Calculated properties

MgHgO2 [R-3m] by r²SCAN, from the elastic constants => compressional wave speed in the polycrystal 4.28 km s⁻¹, shear-wave speed in the polycrystal 1.92 km s⁻¹, Θ_D (elastic) 212 K
hexagonal HfFe6Ge6 [P6/mmm] by r²SCAN => E_f -0.17 eV/atom